We ran r2SCAN+rVV10 on a shorted capacitor of tetragonal (P4mm) PbTiO₃ (001) on SrO-ended SrRuO₃(001) and under Pd(001) (17 cation planes thick, ending in TiO2, cubic perovskite SrRuO3 and fcc Pd strained to fit the film, abrupt single-domain model) (remark: not checked against measurements; sensitive to spin; a band edge is near the Fermi level in r2SCAN+rVV10, so carriers may spill into the film; carriers spilled into the film in r2SCAN+rVV10, so barriers and fields reflect a pinned band edge, not the interface; such voltages were far off in lab checks, mostly with the wrong sign) and found that its built-in voltage (Φ_Bn,top − Φ_Bn,bottom)/q at D = 0 is -0.36 V.
When a shorted capacitor of polar (Pca21) Hf0.5Zr0.5O2 (111) between Pt(111) electrodes (6 cation planes thick, ordered alloy, fcc Pt strained to fit the film, abrupt single-domain model, polarization counted from cubic fluorite, with 1/2 O removed for each outermost cation at its top interface) is calculated with TASK on r2SCAN+rVV10 geometries (remark: not checked against measurements; an electrode reconstructed; such voltages were far off in lab checks, mostly with the wrong sign), the built-in voltage (Φ_Bn,top − Φ_Bn,bottom)/q at D = 0 is -0.29 V.
We ran RPBE on r2SCAN+rVV10 geometries on a shorted capacitor of polar (Pca21) Hf0.5Zr0.5O2 (001) between Ti-ended TiN(111) electrodes (8 cation planes thick, ordered alloy, rock-salt TiN strained to fit the film, abrupt single-domain model, polarization counted from cubic fluorite, with 1/2 N added for each outermost cation at its top interface) (remark: not checked against measurements; a band edge is near the Fermi level in r2SCAN+rVV10, so carriers may spill into the film; electrons in the film probably pin an interface's barrier; such voltages were far off in lab checks, mostly with the wrong sign) and found that its built-in voltage (Φ_Bn,top − Φ_Bn,bottom)/q at D = 0 is 0.14 V.
We ran LDA on r2SCAN+rVV10 geometries on a short-circuited capacitor of tetragonal P4mm PbTiO₃(001) with VN(001) electrodes (16 cation planes, TiO₂-terminated bottom and PbO-terminated top, rock-salt VN electrodes strained to the film, abrupt single-domain model) (remark: not checked against measurements; the electrode is strained by up to 5.3%; sensitive to spin; carriers spilled into the film in r2SCAN+rVV10, so barriers and fields reflect a pinned band edge, not the interface; electrons in the film probably pin an interface's barrier; sensitive to the k-mesh; such voltages were far off in lab checks, mostly with the wrong sign) and found that its built-in voltage (Φ_Bn,top − Φ_Bn,bottom)/q at D = 0 is -0.03 V.
When an MFM capacitor at V = 0 (film: Pca21 HfO₂ (111), both electrodes: Ru (0001)) (6 cation planes thick, hcp Ru strained to fit the film, abrupt single-domain model, polarization counted from cubic fluorite, with 1 O removed for each outermost cation at its top interface) is calculated with TASK on r2SCAN+rVV10 geometries (remark: not checked against measurements; such voltages were far off in lab checks, mostly with the wrong sign), the built-in voltage (Φ_Bn,top − Φ_Bn,bottom)/q at D = 0 is -0.51 V.
We ran r2SCAN+rVV10 on an MFM capacitor at V = 0 (film: Pca21 Hf₀.₅Zr₀.₅O₂ (001), both electrodes: W (110)) (8 cation planes thick, ordered alloy, bcc W strained to fit the film, abrupt single-domain model, polarization counted from cubic fluorite, with V in place of all the outermost cations and 1/2 O added for each outermost cation at its top interface) (remark: not checked against measurements; sensitive to spin; such voltages were far off in lab checks, mostly with the wrong sign) and found that its built-in voltage (Φ_Bn,top − Φ_Bn,bottom)/q at D = 0 is 0.42 V.